Simulation summary

Formula; System; Functional; Result
bimolecular gas-phase exchange TaI5 + Al(C2H5)3 → Ta(C2H5)I4 + Al(C2H5)2I; -; ωB97X-D3(BJ); "distance between the Ta and I atoms of the reacting bond in the first reactant 2.61 Å; Mayer's bond order for the reacting tantalum-iodine bond in the first-listed reactant 1.26; Ta Hirshfeld charge (first reactant) 0.34 e; bond distance d(Al–C) (reactant 2, reacting bond) 1.96 Å; Mayer bond order in reactant 2 of the Al–C bond involved in the reaction 1.03; Hirshfeld charge on Al in the second reactant 0.57 e"
gaseous TaI3⁻; quartet, anion of: tantalum triiodide; ωB97X-D3(BJ); "center-to-ligand Ta-I separation 2.691 Å; I-Ta-I bond angle 119 °"